Simulation summary

formula & symmetry & theory & elastic Debye temperature [K] \\
\hline
PdNb4 & No. 12 & GGA-PBEsol & 340.4 \\
ZrNbC & R3m & GGA-PBEsol & 333.1 \\
Zn4CdSTe4 & No. 82 & GGA-PBEsol & 224.5 \\
Ca5Sb2OTe & P4/mmm & GGA-PBEsol & 301.9 \\
PdScAs & No. 62 & GGA-PBEsol & 382.9 \\
Ga2InAlSb3As & No. 8 & MACE-MPA-0 (machine-learned potential) & 232.6 \\
AlGaInAs3 & No. 8 & PET-OMAD-S (machine-learned potential) & 283.7 \\
ZnCs2GeTe4 & No. 121 & GGA-PBEsol & 128.1 \\
RbLiTa2O6 & Pmm2 & GGA-PBEsol & 507.4 \\
GaRu2Y2 & No. 71 & HISS & 298.2 \\
Zn8Se5Te3 & No. 156 & GGA-PBEsol & 248.2 \\
CaLaZn & I4mm & GGA-PBEsol & 229.3 \\
Co3NiRu2Ta2 & No. 12 & HSE & 478.0 \\
K2AcSbS4 & P2/m & GGA-PBEsol & 255.0 \\
KCsBr2 & No. 166 & BLYP+D3 & 142.9 \\
B2CSe & No. 122 & LDA & 964.9 \\